DFT results

## a-In-Ga-O (cation ratio In:Ga = 1:5), O atom (bonded to 4 Ga; to 3 Ga without the defect; 3.39 Å from the defect) at an O vacancy holding one H (charge +1; as H on metal; the missing O was bonded to 3 Ga; nearest metals Ga at 2.0 Å, Ga at 2.2 Å, Ga at 2.7 Å, Ga at 3.0 Å and Ga at 3.3 Å)
DFT-r2SCAN results
remark: such values missed their lab check; a learned potential made the glass; includes a lasting rearrangement of the glass; the sign means little, as η is near 1
quadrupole coupling C_Q of ¹⁷O: 2.96 MHz
field-gradient asymmetry η: 0.90

## two-atom system of uncharged N and Sb in free space, lowest-energy state found, classical scattering from the repulsive branch, as a function of c.m. collision energy
scalar-relativistic ωB97M-V results
remark: not checked against measurements
momentum-transfer cross section (at 100 eV): 3.05 Å²
momentum-transfer cross section (at 300 eV): 1.75 Å²
momentum-transfer cross section (at 1000 eV): 0.846 Å²
momentum-transfer cross section (at 3000 eV): 0.375 Å²